Simulation summary

According to PBE0-D3(BJ)//ωB97X-D3(BJ), the gas-phase dissociation ZrCp(NMe2)3 → ZrCp(NMe2)2 + NMe2 (remark: not checked against measurements) has a dissociation energy at 0 K of 3.41 eV.

According to HSE06-D3(BJ)//r²SCAN+rVV10, the reaction Mo(CO)6 → Mo(CO)5* + CO at a full inhibitor layer of benzenethiol (bound by PhSH + NH2* → C6H5S* + NH3; 3.4 per nm²), less one molecule per cell, on amorphous Si3N4 surface with 4.3 NH2 nm⁻² and 4.3 NH nm⁻² (lateral cell area: 1.16 nm²) (remark: not checked against measurements; an unconfirmed saddle; its edge-sharing tetrahedra may be unusually reactive; one patch of a glass that a learned potential made; the slab has a lower form) has an apparent activation energy relative to the separated reactants of 0.90 eV, an ETS − EIS, with the adsorbed state as initial state (IS) of 1.46 eV and a shift of the transition-state energy by the inhibitor, inhibited less uninhibited surface, each at its best site of 0.42 eV.

At the ωB97M-V/SMD//B3LYP-D4 level, NH3-mediated Ge–O cleavage of Ge(OH)3-OSiH3 in water (cluster model for the oxide of SiGe) (1 M etchant, 3 more waters treated explicitly, associative channel, distinct from the lowest-lying path found) (remark: this method missed its lab check) shows a Gibbs free energy barrier at 25 °C (largest rise from the reactants or any preceding minimum) of 82.5 kJ mol⁻¹.

At the DD-r²SCAN level, Ru on the Sn site (Ru_{Sn}) in rutile tin dioxide [P42/mnm, no. 136] (minimum-energy configuration at every charge state) (remark: not checked against measurements) shows an Ω_rel at q = 0 of -4.1 Å3.

According to r²SCAN on r²SCAN+rVV10 geometries, 2H-MoS2:Re (P63/mmc, 12.5% Mo-site substitution, [Re] = 2.3×10²¹ cm⁻³) (bulk layered host at its undoped r2SCAN+rVV10 lattice constants, regularly spaced neutral dopants, without spin-orbit effects) (remark: not checked against measurements) has a band velocity renormalization v/v_undoped at the Fermi surface (corrected for Brillouin-zone folding) of 1.1, a spectral weight of the unfolded band at the Fermi surface of 83 %, a relative Re weight in the band's Fermi-surface states of 14 % and a site-projected band weight at the Fermi surface (replaced atom, before doping) of 8.9 %.

According to HSE06, an O atom (bonded to 2 Hf at 1.93 to 1.94 Å with an angle of 154°; 5.7 Å from the defect's centre; 4.7 Å into the amorphous HfO2 from the interface) at an O vacancy (charge -1; spin moment 1 μB; 1.7 Å into the amorphous HfO2 from the interface) in a stack of all-amorphous HfO2-on-Al2O3 stack (remark: one small model of the interface; includes a wider rearrangement of the stack) has an IAO partial charge on O in the ground state of -0.72 e.

According to LC-ωPBE-D3(BJ)/SMD//B3LYP-D4 with no outer waters, the aqueous conversion of C10H14N2O8²⁻ (singlet, protonated at amine N ×2) to C10H14N2O8²⁻ (singlet, closed by a hydrogen bond from an acidic OH to another of its oxygens, protonated at amine N and carboxyl O) (ligand, in any protonation state: ethylenediaminetetraacetate) (remark: not checked against measurements) has a standard Gibbs free energy change at 25 °C of 6.2 kJ mol⁻¹.

At the HSE06 ΔSCF on r²SCAN geometries level, an O atom (of a hydroxyl; neighbours Ga at 1.93 Å (which has 5 O), In at 2.08 Å (6 O); H at 0.979 Å; 0.98 Å from the defect) at interstitial H (charge -1; as a hydroxyl; nearest metals Ga at 2.4 Å, In at 2.7 Å, In at 2.9 Å, Zn at 2.9 Å and In at 3.1 Å) in amorphous indium gallium zinc oxide with an atomic ratio of In:Ga:Zn = 2:1:1 (remark: a learned potential made the glass; the structure isn't a minimum in HSE06; it may ionize in a larger cell; metals trap two of the electrons, and in HSE06 such forms are almost never as stable as charge +1; includes a lasting rearrangement of the glass; without the cell's charged background, about 0.2 eV higher per unit of positive charge) shows an O 1s chemical shift in binding energy, referenced to the average of all O sites in the defect-free film of 1.17 eV.

At the r²SCAN+rVV10 level, cubic zinc-blende AlN with 8.33% of the cations substituted by Ca and 8.33% by Ge (zero stress, one Al40Ca4Ge4N48 special quasirandom structure (SQS)) (remark: not checked against measurements) shows a total energy relative to the wurtzite structure of 31.8 meV per formula unit.

According to r2SCAN, the bcc Mo(110) / 45.5 O atoms per nm² / hcp Ru(0001) junction (stacking from bottom to top, 14:15 coincidence cell, strain ≤ 1.4%, close-packed rows rotated by 11° from one crystal to the next) (remark: an idealized interface; a lower structure may exist) has a mean Bader charge of the interlayer's O atoms of -1.12 e, a minimum O-Mo internuclear distance of 1.67 Å and a minimum O-Ru internuclear distance of 3.39 Å.

According to PBEsol, the Σ13[-111](431) symmetrical tilt grain boundary in FCC gold (remark: not checked against measurements; may depend on the cell's size) has a work of separation (W_sep) of 1.91 J/m².

At the HSE06 (partly with r²SCAN force constants) + T-matrix and Boltzmann transport level, Si on Zn's site in ZnInGaO4 [R3m] (ordered model, charge +2, no free-carrier scattering, 1e20 defects/cm³) (remark: the same calculation in r2SCAN missed its lab check on dopants that give free carriers; the real, disordered material conducts heat much less well) shows an average phonon-defect relaxation rate 1/τ at 0.5 THz, mass mismatch only of 0.0015 ns⁻¹, an average phonon-defect relaxation rate 1/τ at 1 THz, mass mismatch only of 0.025 ns⁻¹, an average phonon-defect relaxation rate 1/τ at 1.5 THz, mass mismatch only of 0.13 ns⁻¹, an average phonon-defect relaxation rate 1/τ at 2 THz, mass mismatch only of 0.44 ns⁻¹, an average phonon-defect relaxation rate 1/τ at 3 THz, mass mismatch only of 5.1 ns⁻¹ and an average phonon-defect relaxation rate 1/τ at 4 THz, mass mismatch only of 17 ns⁻¹.

At the rev-vdW-DF2 level, an ordered monolayer of the thiol C6H5F9S (R-SH → RS* + ½ H2, R = 1H,1H,2H,2H-perfluorohexyl) on clean silver (111) surface (2.78 molecules/nm², 1 per cell) (remark: without the metal adatoms that real thiolates bind) shows a gauche defect count of the molecular tails of 0 per cell, a mean number of adsorbate–substrate bonds of 3 per molecule and a mean bond length between adsorbate S and surface Ag of 2.69 Å.

According to r²SCAN on r²SCAN+rVV10 geometries, a surface Ru atom (bonded to 2 H and 9 Ru; level with the adsorbate-free surface's top heavy atom) beside reacted O3 (split into H2O2 (with H2 from the slab, on Ru) and O (on Ru)) on H-covered Ru(0001) (θ = 1 ML, fcc sites) (adsorption density 0.99 nm⁻²) (remark: other products may be lower) has a Ru Bader charge (ground state) of 0.10 e and a Bader charge of Ru with the core hole (hole charge included) of -0.21 e.

According to r²SCAN with HSE06 band edges, H at an interstitial site (H_{i}) in rutile magnesium fluoride [P42/mnm, no. 136] (at the chemical-potential limit giving the lowest formation energy, Δμ(H) = -0.71 eV (elemental reference)) (remark: not checked against measurements) has a ΔEf(q = +1) with the Fermi energy at the VBM of -2.91 eV, a ΔEf(q = 0) with the Fermi energy at the VBM of 3.79 eV, a ΔEf(q = -1) with the Fermi energy at the VBM of 10.45 eV and a formation energy with the Fermi level at midgap of 1.82 eV.

According to r2SCAN, Ag at the Cu(111)/N-terminated wurtzite AlN(000-1) coincidence interface (interfacial solute density of one atom per 0.72 nm², 13:9 surface cells in coincidence at 13.9°, AlN side strained by -2.2% and -2.2%) (remark: not checked against measurements; an idealized interface, with no sites tried inside the AlN) has an impurity segregation energy from substitutional solution in bulk copper, energetically most favourable site (negative if bound) of -0.35 eV.